Simulation summary

Q: What does r²SCAN give for monoclinic Pt8ZnAl2 (C2/m)?
A: The worst-axis ρ0λ is 18.8 ×10⁻¹⁶ Ω m².

Task: estimate the r²SCAN result for LaCuGa2 (Cmcm).
Answer: worst-axis ρ0λ 32.6 ×10⁻¹⁶ Ω m²

Q: What does r²SCAN give for FeSi3 (P21/m)?
A: The worst-axis ρ0λ is 125 ×10⁻¹⁶ Ω m².

Q: What does r²SCAN+rVV10 give for rhombohedral BaCaPdAl (R3m)?
A: The worst-axis ρ0λ is 41.1 ×10⁻¹⁶ Ω m² and the degree of spin polarization of the current is -13 %.

Task: estimate the r²SCAN result for tetragonal MnGa (I41/amd).
Answer: worst-axis ρ0λ 25.6 ×10⁻¹⁶ Ω m² and degree of spin polarization of the current 63 %

Task: estimate the r²SCAN result for orthorhombic SrCaPdAu (Amm2).
Answer: worst-axis ρ0λ 29.9 ×10⁻¹⁶ Ω m²

Q: What does r²SCAN give for Sr2MgZn6 (P-3m1)?
A: The worst-axis ρ0λ is 16.0 ×10⁻¹⁶ Ω m².

Task: estimate the r²SCAN result for rhombohedral Hf2InP (R3m).
Answer: worst-axis ρ0λ 23.3 ×10⁻¹⁶ Ω m²

Task: estimate the r²SCAN+rVV10 result for monoclinic Li2Cu2NpTe4 (C2/m).
Answer: worst-axis ρ0λ 135 ×10⁻¹⁶ Ω m² and degree of spin polarization of the current 52 %

Q: What does r²SCAN give for tetragonal Sc2IrPt (P4/mmm)?
A: The worst-axis ρ0λ is 16.0 ×10⁻¹⁶ Ω m².

Q: What does r²SCAN give for Sc2NiAl8 (P4/mmm)?
A: The worst-axis ρ0λ is 33.4 ×10⁻¹⁶ Ω m².

Q: What does r²SCAN give for Rh5GaAl2 (Pbam)?
A: The worst-axis ρ0λ is 26.3 ×10⁻¹⁶ Ω m².

Q: What does r²SCAN give for orthorhombic Y2GeSi (Pmc21)?
A: The worst-axis ρ0λ is 45.7 ×10⁻¹⁶ Ω m².

Task: estimate the r²SCAN result for tetragonal TbNi2Sb2 (P4/nmm).
Answer: worst-axis ρ0λ 27.8 ×10⁻¹⁶ Ω m²

Task: estimate the r²SCAN result for hexagonal PbNbS2 (P63/mmc).
Answer: worst-axis ρ0λ 53.5 ×10⁻¹⁶ Ω m²

Task: estimate the r²SCAN result for Sr6IrAu2 (Pnnm).
Answer: worst-axis ρ0λ 51.5 ×10⁻¹⁶ Ω m²

Task: estimate the r²SCAN result for tetragonal Hf5Co4Zn (P4/mmm).
Answer: worst-axis ρ0λ 182 ×10⁻¹⁶ Ω m²

Q: What does r²SCAN give for orthorhombic CaCuSn2 (Cmcm)?
A: The worst-axis ρ0λ is 64.3 ×10⁻¹⁶ Ω m².

Q: What does r²SCAN give for Sc4MgIn5 (P4/mmm)?
A: The worst-axis ρ0λ is 21.5 ×10⁻¹⁶ Ω m².

Q: What does r²SCAN give for tetragonal Ca2PtIn (P4/mmm)?
A: The worst-axis ρ0λ is 14.4 ×10⁻¹⁶ Ω m².

Task: estimate the r²SCAN+rVV10 result for rhombohedral Nb2CSb2 (R-3m).
Answer: worst-axis ρ0λ 143 ×10⁻¹⁶ Ω m²

Q: What does r²SCAN give for orthorhombic WFe14Si (Cmmm)?
A: The worst-axis ρ0λ is 22.0 ×10⁻¹⁶ Ω m² and the degree of spin polarization of the current is 34 %.

Task: estimate the r²SCAN result for rhombohedral TaW2Fe9 (R-3m).
Answer: worst-axis ρ0λ 15.8 ×10⁻¹⁶ Ω m² and degree of spin polarization of the current 18 %

Q: What does r²SCAN give for orthorhombic V3FeCo4 (Amm2)?
A: The worst-axis ρ0λ is 19.0 ×10⁻¹⁶ Ω m² and the degree of spin polarization of the current is 17 %.

Task: estimate the r²SCAN result for tetragonal CaPd2P2 (P4/nmm).
Answer: worst-axis ρ0λ 29.8 ×10⁻¹⁶ Ω m²

Q: What does r²SCAN give for orthorhombic ZrTaNb (Imma)?
A: The worst-axis ρ0λ is 11.5 ×10⁻¹⁶ Ω m².

Q: What does r²SCAN give for monoclinic Pd4PtBi (C2/m)?
A: The worst-axis ρ0λ is 18.4 ×10⁻¹⁶ Ω m².

Q: What does r²SCAN give for monoclinic Sr3Al2Ge2 (C2/m)?
A: The worst-axis ρ0λ is 64.7 ×10⁻¹⁶ Ω m².

Q: What does r²SCAN give for MgInSn2 (Cmcm)?
A: The worst-axis ρ0λ is 15.8 ×10⁻¹⁶ Ω m².

Q: What does r²SCAN give for orthorhombic LaNiCuZn2 (Imm2)?
A: The worst-axis ρ0λ is 24.0 ×10⁻¹⁶ Ω m².

Task: estimate the r²SCAN result for Ba2Ga3Ge (Fmmm).
Answer: worst-axis ρ0λ 106 ×10⁻¹⁶ Ω m²

Task: estimate the r²SCAN result for orthorhombic YScPdAu (Amm2).
Answer: worst-axis ρ0λ 23.0 ×10⁻¹⁶ Ω m²